DFT results

crystal; symmetry; functional; result
trigonal copper(I) iodide; P-3m1; r2SCAN+rVV10; "mean atoms-in-molecules (AIM) charge on Cu 0.35 e; mean atoms-in-molecules (AIM) charge on I -0.35 e"
Li4FeO4; P-1; r2SCAN+U; "mean atoms-in-molecules (AIM) charge on Li 0.89 e; mean atoms-in-molecules (AIM) charge on Fe 1.79 e; mean atoms-in-molecules (AIM) charge on O -1.34 e"
triclinic Rb2LiSn4; P-1; DFT-r2SCAN; "mean atoms-in-molecules (AIM) charge on Rb 0.75 e; mean atoms-in-molecules (AIM) charge on Li 0.86 e; mean atoms-in-molecules (AIM) charge on Sn -0.59 e"
RaMgSi; P4/nmm; DFT-r2SCAN; "mean atoms-in-molecules (AIM) charge on Ra 1.15 e; mean atoms-in-molecules (AIM) charge on Mg 1.48 e; mean atoms-in-molecules (AIM) charge on Si -2.63 e"